Computed values

Calculations on the reaction O-H* + Ru(EtCp)2 → O-Ru(EtCp)* + EtCpH (Ru(EtCp)2 = bis(ethylcyclopentadienyl)ruthenium) at a full inhibitor layer of aniline (bound by aniline + OH* → C6H6N* + H2O; 2.3 per nm²), less one molecule per cell, on hydroxylated m-ZrO2(-111) surface (4.5 bridging OH/nm²) (1.33 nm² cell, gas at 10 Pa) with transition-state theory on rev-vdW-DF2//r2SCAN+rVV10 (remark: not checked against measurements; an unconfirmed saddle; the separated products may be too high; with estimated vibrations) yield a log10 of the net rate per site in s⁻¹ at 150 °C, for this reaction in the absence of competing ones of -16.9, a log10 of the net rate per site in s⁻¹ at 250 °C, for this reaction in the absence of competing ones of -14.1 and a log10 of the net rate per site in s⁻¹ at 350 °C, for this reaction in the absence of competing ones of -12.1.

Calculations on Ga-site Mn (Mn_Ga) in α-GaN (charge -1, 5 unpaired electrons) with DFT-PBEsol yield a smallest eigenvalue of the on-site force-constant matrix of Mn of 11.1 eV/Å², an intermediate principal value of the onsite force-constant tensor Φii of the manganese atom of 11.1 eV/Å² and a Mn self-force constant along the stiffest principal axis of 11.5 eV/Å².

With PBEsol + transition-state theory with r2SCAN vibrations, we obtain for Al vacancy in Al3Ti in I4/mmm (D022 structure) (remark: the same calculation in r2SCAN missed its lab check on diffusion in compounds) a log10 Dd ∥ c (defect diffusivity in cm²/s, T = 300 °C) of -11.9.

Calculations on the Ruddlesden-Popper phase Sr2SnO4 (stress-free, space group P42/ncm) with DFT-PBEsol (remark: not checked against measurements) yield an ω_min of the optical phonons at Γ (28-atom cell, nonanalytic term excluded) of 58 1/cm and a highest Γ-point optical phonon frequency (28-atom cell, without LO-TO splitting) of 726 1/cm.

Calculations on an ordered monolayer of the phosphonic acid C4H11O3P (R-PO(OH)2 → RPO3H* + H*, R = butyl, H* on a surface anion) on bare anatase TiO2(101) (2.58 molecules per nm², 1 per cell) with rev-vdW-DF2 (remark: this kind of calculation missed its lab check; such changes were mostly too negative) yield a work function change upon coating (vacuum level shift, no band bending) of -1.33 eV.

Calculations on AlMe3 adsorbed on bare NiSi(010), in the setting Pnma, whose b is the shortest axis (coverage 0.89 per nm², intact) with r2SCAN+rVV10 (remark: not checked against measurements; the thin slab distorts; counts from the monomer, though the vapour can be largely dimers; the surface is metastable, as it has a lower form; at best metastable, as a reacted form is lower in r2SCAN+rVV10) yield an adsorption energy E_ads (negative = exothermic) of -1.29 eV.

Calculations on gaseous VBr2 (name: vanadium dibromide) with binary-encounter-Bethe (BEB) theory on Hartree-Fock orbitals with an ωB97M-V threshold (remark: not checked against measurements; Hartree-Fock's electronic state may differ from DFT's; may be too high, from the shift of the highest orbital) yield a σ_max (total electron-impact ionization) of 13.0 Å² and a peak position of the electron-impact ionization cross section of 58 eV.

With r2SCAN on r2SCAN+rVV10 geometries, we obtain for the reaction Hf-O + H2O → Hf-OH + H-O of one molecule with one Hf-O bond in a-Hf2Si2O5N2 (mean over 3 typical bonds) (remark: the same calculation in r2SCAN+rVV10 missed its lab check on reaction energies; a learned potential made the glass; the search is unsure in glasses with a metal; many such bonds gave no path; at some sites the attacked bond doesn't fully break) a ΔEr with respect to the isolated gas molecule and the empty glass host (exothermic if < 0) of 0.61 eV.

Experimentally, NbN (Fm-3m) has a = 4.42 Å (rock salt). Calculations on NbN in Fm-3m, cubic with DFT-PBEsol (remark: in r2SCAN the structure is unstable, or nearly so, even before it's strained) yield a cell parameter a of 4.381 Å.

Calculations on the reactant complex of the gas-phase reaction HfCpCl3 + Si(NH2)(OSiH3)3 → Hf(NH2)CpCl2 + SiCl(OSiH3)3 (singlet; second reactant: a molecular model of an amino group on oxide; surface modeled: silicon oxynitride) with ωB97M-V//ωB97X-D3(BJ) (remark: not checked against measurements) yield an enthalpy minus the summed enthalpies of the isolated reactants, all at 298 K of -99.4 kJ mol⁻¹.

Calculations on the decomposition of surface-bound Mo(CH3)Cl to surface-bound Mo(CH3) and chlorine adatom on Mo(321) with optB88-vdW//rev-vdW-DF2 (remark: this method puts whole depositions too far uphill) yield a ΔE of reaction with adsorbates at infinite separation of -0.30 eV.

With PBE0-D3(BJ)//ωB97X-D3(BJ), we obtain for the gas-phase dissociative ionization e⁻ + Zr(OMe)4(CO) → Zr(OMe)3(CO) + OCH3⁺ (rearranged) + 2 e⁻ (remark: not checked against measurements) a reaction threshold energy from thermochemistry at 0 K of 11.38 eV.

With RPBE//rev-vdW-DF2, we obtain for scission of SiCl3I* into SiCl3* and I* on Si-terminated MnP-type RhSi(011) (cell axes ordered b < a < c) (remark: only an estimate, as no saddle converged; the reactant is unbound in this method, so this means little) a forward activation barrier from the adsorbed reactant of 0.44 eV.

With harmonic transition-state theory on r2SCAN+rVV10//rev-vdW-DF2, we obtain for the reaction BH* → B* + H* on Ni(111) (remark: the same calculation in rev-vdW-DF2 missed its lab check on barriers) a base-10 logarithm of the forward reaction rate constant in s⁻¹ at 200 °C of 6.6, a base-10 logarithm of the forward reaction rate constant in s⁻¹ at 300 °C of 7.8, a base-10 logarithm of the forward reaction rate constant in s⁻¹ at 400 °C of 8.7 and a log10 kb (s⁻¹ per site, unit coverages) at 300 °C of 10.5.

With LAK on r2SCAN geometries, we obtain for 4H-SiC (P63mc) with In on 6.25% of the Si sites (3.0×10²¹ cm⁻³) (periodic array of neutral dopants, site beside 4 C (hexagonal), at the undoped r2SCAN lattice, site symmetry 3m, no spin-orbit coupling) (remark: not checked against measurements; another form is close in energy, and other methods may prefer it; its carriers are neither clearly free nor bound) a ΔEC on doping (host-core aligned) of 0.187 eV, an unfolded spectral weight of the conduction band minimum of 92 %, a projection of the CBM state onto In of 4.2 % and a conduction band edge spin splitting (minority minus majority) of 0.014 eV.

Calculations on body-centered cubic V with RPBE (remark: has imaginary modes) yield a (V − V_rev-vdW-DF2)/V_rev-vdW-DF2 for the relaxed structures of 4.6 %.

Calculations on the gas-phase reaction Hf(NMe2)3(dmp) → Hf(NMe2)3 + dmp (dmp: 3-dimethylaminopropyl) with ωB97M(2)//PBE0-D3(BJ) (remark: not checked against measurements) yield a bond dissociation enthalpy at 298 K of 373.4 kJ mol⁻¹.

With PBEsol ΔSCF on r2SCAN+rVV10 geometries, we obtain for a Sn atom (in ClSn; bonded to Cl, and to Ni of the surface) of reacted SnCl4 (split into Cl3Sn (on Al and Ni) and Cl (on Al and Ni)) on clean NiAl(110) surface (coverage 1.08 per nm²) (remark: not checked against measurements; other products may be lower) a work-function-corrected Sn 3d5/2 binding energy shift vs. Sn with 4 bonded Cl neighbours in SnCl4 vapour (Φ of the adsorbate-free surface added) of -4.32 eV.

With DFT-r2SCAN, we obtain for CsCl-type IrAl(110) on both sides of 7 atomic planes of Ta-terminated rock-salt TaN(111) (listed from the bottom up, matched at 8:12:8 surface cells, strained by up to 3.2%, each crystal's close-packed rows turned from the last one's by 7° then 7°) (remark: an idealized interface; a layer is distorted or partly rebuilt) a perpendicular distance from the topmost atomic plane of the lower IrAl to the lowest atomic plane of TaN of 2.36 Å, a nearest-neighbor Al-N distance (shortest) across the lower TaN/IrAl interface of 3.61 Å, a nearest-neighbor Al-Ta distance (shortest) across the lower TaN/IrAl interface of 2.59 Å, a nearest-neighbor Ir-N distance (shortest) across the lower TaN/IrAl interface of 3.67 Å and a nearest-neighbor Ir-Ta distance (shortest) across the lower TaN/IrAl interface of 2.64 Å.

With r2SCAN-D4//ωB97X-D3(BJ), we obtain for the gas-phase dissociative ionization e⁻ + SiMe2(nPr) → SiMe(nPr)⁺ + CH3 + 2 e⁻ (remark: not checked against measurements) a reaction threshold energy from thermochemistry at 0 K of 9.95 eV.

Calculations on the etch step (*O)SiF3 + F2(g) → *OF + SiF4(g) (F2 breaking the last Si-O back bond; once the site has reacted with 2 HF) on α-cristobalite SiO2(101) with an F coverage of 4.9 nm⁻² (1.63 nm² cell) with r2SCAN+rVV10 yield a zero-point correction to the adsorption energy before reaction of 0.02 eV and a ZPVE correction to ΔE_rxn (separated products relative to separated reactants) of 0.01 eV.

Calculations on Pca2₁ ZrO2 with 6.25% Al on cation sites, compensated by vacancies on 1.56% of O sites (stress-free, one quasi-random Zr30Al2O63 cell, uniform polarization reversal with the polar and spacer layers swapping roles) with DFT-r2SCAN (remark: the same calculation in r2SCAN+rVV10 missed its lab check; real films switch at far lower fields) yield an intrinsic switching field from the maximum slope of the energy path, forward of 4.6 MV/cm and an intrinsic switching field from the maximum slope of the energy path, backward of 2.0 MV/cm.

Calculations on Sn-site W (W_Sn) in rutile SnO2 (in its lowest form at each charge) with DFT-r2SCAN (remark: not checked against measurements) yield a relaxation volume at charge +1, Fermi level at the top of the valence band of -3.8 Å3 and a relaxation volume in charge state +1 with the Fermi level at the conduction band minimum of 4.8 Å3.

Calculations on randomly distributed substitutional P on Co sites in Co in P6_3/mmc, hexagonal (12.0 per 100 lattice sites, begun with parallel moments, atoms at rest, averaged over directions) with r2SCAN + Kubo-Greenwood on PBEsol geometries (remark: not checked against measurements; this functional tends to overestimate metals' moments) yield a single-spin-channel residual resistivity ρ0 (spin parallel to the initial magnetisation) of 140 μΩ·cm and a ρ0↓ (↓ = spin antiparallel to the starting moments) of 280 μΩ·cm.

With harmonic transition-state theory on RPBE//rev-vdW-DF2, we obtain for the elementary step Co(CO)(NO)* → Co(CO)* + NO* on CoAl(110) with mixed Al/Co termination (remark: the saddle has no imaginary mode on a rigid slab) a base-10 logarithm of the forward reaction rate constant in s⁻¹ at 200 °C of 7.9, a base-10 logarithm of the forward reaction rate constant in s⁻¹ at 300 °C of 8.7, a base-10 logarithm of the forward reaction rate constant in s⁻¹ at 400 °C of 9.4 and a log10 kb (s⁻¹ per site, unit coverages) at 300 °C of 9.9.

Calculations on the aqueous reaction HF + GeF3(GeH3) → GeF4 + GeH4 (undissociated molecules at 1 mol/L in pure water, no explicit solvent) with ωB97M-V/C-PCM//B3LYP-D4 (remark: checked against only a few measurements) yield a reaction Gibbs energy ΔrG at 25 °C of 25.0 kJ mol⁻¹.

Calculations on the gas-phase dissociative electron attachment e⁻ + InMeBr → InMe + Br⁻ with PBE0-D3(BJ)//ωB97X-D3(BJ) (remark: not checked against measurements) yield a reaction threshold energy from thermochemistry at 0 K of -0.90 eV.

Measurements on SiC (4H, P63mc) find a defect level below the conduction band of 410 meV (for S, donor, cubic site (assignment uncertain), Hall effect). With HISS, we obtain for C-site S (S_C) in 4H-SiC (on the hexagonal site of C, net spin 1 μB at charge +1 and 0 μB at charge 0) (remark: this method missed its lab check) a (0/1+) CTL above the VBM of 3.18 eV and a donor ionization energy (0/1+) of 0.50 eV.

With optB88-vdW on rev-vdW-DF2 geometries, we obtain for an ordered monolayer of the phosphonic acid C11H25O4P (R-PO(OH)2 → RPO3H* + ½ H2, R = 11-hydroxyundecyl) on clean W(110) (4.04 molecules per nm², 2 per cell) (remark: this kind of calculation missed its lab check; such changes were mostly too negative; noisy by about 0.05 eV) a coating-induced work function change of -3.05 eV.

Calculations on interstitial hydrogen just below the iridium (111) surface (the most weakly bound atom of an adsorbed layer of 10.3 H atoms/nm² (6 per cell), with the others left on the surface, most stable site up to 2.15 Å deep) with rev-vdW-DF2 (remark: metastable, as a structure with another adatom moved lies lower) yield a frozen-host frequency of the lowest-lying of the three vibrational modes of the hydrogen atom of 626 1/cm, a H local vibrational mode (LVM) frequency, middle of three, host frozen of 790 1/cm and a frequency ν of the stiffest of the three localized H modes with the host held fixed of 1525 1/cm.

With r2SCAN+rVV10//rev-vdW-DF2, we obtain for the reaction MoI4(g) + Si3H8(g) → MoSi2(s) + SiI4(g) + 4 H2(g) (remark: this method missed its lab check, putting depositions too far uphill) a ΔE_elec of reaction of -3.43 eV, a free energy of reaction, ΔGr, at 200 °C and a partial pressure of 1 bar for each gas of -4.69 eV, a free energy of reaction, ΔGr, at 300 °C and a partial pressure of 1 bar for each gas of -4.92 eV and a free energy of reaction, ΔGr, at 400 °C and a partial pressure of 1 bar for each gas of -5.16 eV.

Calculations on V_O defect in amorphous In-Ga oxide, In/Ga = 1/5 (180-atom sample no. 4) with HSE06 (relaxed in HSE06) + transition-state theory with r2SCAN prefactors (remark: a learned potential made the glass; not checked against measurements; corrected for the glass's own relaxation) yield a log10 of the effective defect diffusivity in cm²/s at 100 °C, Fermi level at the conduction band minimum, including trapping at charge 0 of -22.9, a log10 of the effective defect diffusivity in cm²/s at 200 °C, Fermi level at the conduction band minimum, including trapping at charge 0 of -18.1, a log10 of the effective defect diffusivity in cm²/s at 300 °C, Fermi level at the conduction band minimum, including trapping at charge 0 of -15.0 and a log10 of the effective defect diffusivity in cm²/s at 400 °C, Fermi level at the conduction band minimum, including trapping at charge 0 of -12.7.